[r2SCAN] MgHg2Zn3S6 (P3m1): computed smallest direct gap = 1.229 eV
[HSE06] Mg2CdZn2S5 (I-4m2): computed smallest direct gap = 3.249 eV
[DD-RSH-CAM] ScIn2AlN4 (Cmmm), -2% uniaxial strain along [001]: computed smallest direct gap = 2.283 eV
[HSE06] BiCuSeO (P4/nmm), +1.5% biaxial strain in the (001) plane: computed smallest direct gap = 1.201 eV
[GW (G₀W₀@r2SCAN)] K2AgYI6 (R3): computed smallest direct gap = 4.808 eV
[DD-r2SCANH] HgAlSBr (Cm), on the lattice of HgAlSeBr: computed smallest direct gap = 3.623 eV
[ωB97X] Al5P4As (I-4m2) (remark: doubtful: the k-mesh, or the interpolation on it, may be too coarse): computed smallest direct gap = 7.778 eV
[HSE06] In3Ga5P2As6 (R3m), at 2 GPa: computed smallest direct gap = 0.805 eV
[HSE06+D3(BJ)] HfPt3S8 (P-3m1), on the lattice of TiPt3S8: computed smallest direct gap = 1.550 eV
[GW (G₀W₀@HSE06)] AuTaF6 (P42/mcm): computed smallest direct gap = 5.516 eV
[GW (G₀W₀@HSE06)] Ba2LaTaO6 (C2/m), -2% biaxial strain in the (001) plane: computed smallest direct gap = 5.676 eV
[DD-RSH-CAM] KIn3Br4 (Cmmm): computed smallest direct gap = 2.408 eV